Simulation summary

At the PBEsol level, CaZrTeO6 [P312] (remark: doubtful) shows a hole mass (harmonic mean over directions) of 8.620 m_e.

According to r2SCAN, CaAuMg3 [I4mm] has a density of 4.164 g/cm³, a mean distance to the nearest neighbour of 2.826 Å, a lattice constant a of 4.322 Å, a lattice constant c of 13.24 Å and a mean distance from the Mg site to its first shell of neighbours of 2.997 Å.

At the HSE06 level, LaYTa2O8 [P2] shows a calculated smallest direct gap of 5.800 eV and a median energy of the optical transitions of 10.39 eV.

According to optB88-vdW, Zn7S5Se2 [C2/m] has a density of states within about 0.4 eV of the Fermi level of 0.211 states/eV per atom.

According to HSE06+D3(BJ), CuC2N3 [Cmcm] (+3.6% shear strain between [001] and [100]) has a calculated band gap of 3.42 eV.

According to PBEsol, HfZrNb2Ga2 [P4/mmm] has an energy of formation of -0.45 eV per atom.

According to PBEsol, RuPd3 [Pm-3m] has a density of states within about 0.2 eV of the Fermi level of 1.532 states/eV per atom, a shear modulus (Hill average) of 99.03 GPa, a Young's modulus (Hill average) of 260.9 GPa, an elastic constant C11 of 321.6 GPa, an elastic constant C12 of 195.8 GPa and an elastic constant C44 of 134.2 GPa.

At the PBEsol level, Sc2Ni9Ga [P4/mmm] shows a lattice constant a of 3.633 Å, a lattice constant c of 10.71 Å, a density of 8.080 g/cm³ and a mean distance to the nearest neighbour of 2.517 Å.